amorphous SiO2 with 4.1 OH per nm², reaction O-H* + LaCp3 → O-La(C5H5)2* + CpH (LaCp3 = tris(cyclopentadienyl)lanthanum), 1.45 nm² cell; r²SCAN+rVV10 (remark: one patch of a glass that a learned potential made; the slab has a lower form); dTS(H–C) of the bond formed in the reaction: 1.37 Å; dTS(La–O) of the bond formed in the reaction: 2.61 Å; dTS(O–H) of the bond cleaved in the reaction: 1.26 Å; La-C interatomic distance at the TS geometry (min. of 5 bonds broken in the reaction): 2.94 Å; longest of the 5 scissile La–C bond lengths in the TS geometry: 3.23 Å; minimum possible magnitude of the transition state's imaginary frequency: 980 cm^-1
amorphous Si3N4 with 4.3 NH2 and 4.3 NH per nm², reaction N-H* + Mo(cht)(CO)3 → N-Mo(CO)3(cht·H)* (Mo(cht)(CO)3 = tricarbonyl(cycloheptatriene)molybdenum), 1.16 nm² cell; r²SCAN+rVV10 (remark: one patch of a glass that a learned potential made; the slab has a lower form); dTS(H–C) of the bond formed in the reaction: 1.34 Å; dTS(Mo–N) of the bond formed in the reaction: 2.31 Å; dTS(N–H) of the bond cleaved in the reaction: 1.51 Å; minimum possible magnitude of the transition state's imaginary frequency: 1171 cm^-1
amorphous Al2O3 film surface with an areal OH density of 7.2/nm², reaction O-H* + AlMe2(OiPr) → O-AlMe(OiPr)* + CH4 (AlMe2(OiPr) = isopropoxodimethylaluminium), 1.11 nm² supercell; r²SCAN+rVV10 (remark: one patch of a glass that a learned potential made; the slab has a lower form); dTS(H–C) of the bond formed in the reaction: 1.40 Å; dTS(Al–O) of the bond formed in the reaction: 1.77 Å; dTS(O–H) of the bond cleaved in the reaction: 1.21 Å; dTS(Al–C) of the bond cleaved in the reaction: 2.12 Å; minimum possible magnitude of the transition state's imaginary frequency: 849 cm^-1
hydroxylated monoclinic HfO2(-111), with 2.3 terminal OH and 2.3 bridging OH per nm², reaction O-H* + Ru(EtCp)2 → O-Ru(EtCp)* + EtCpH (first ligand exchange), 1.31 nm² cell; r²SCAN+rVV10 (remark: the reference surface relaxed to a lower form); d(H–C) at the TS (bond formed): 1.11 Å; d(Ru–O) at the TS (bond formed): 2.98 Å; d(O–H) at the TS (bond cleaved): 2.01 Å; length of the shortest of 5 scissile Ru–C bonds in the TS geometry: 2.17 Å; length of the longest of 5 scissile Ru–C bonds in the TS geometry: 2.47 Å; lower-bound estimate of the transition structure's imaginary frequency: 37 cm^-1